Calculated properties

crystal	case	theory	remark	¹⁷O NMR quadrupolar coupling parameter C_Q [MHz]
am-InGaZnO4	O atom (bonded to 3 In and 1 Zn at 1.94 to 2.34 Å), defect-free, melt-quenched sample 7	r2SCAN with semicore states	such values missed their lab check; a learned potential made the glass; the sign means little, as η is near 1	-2.47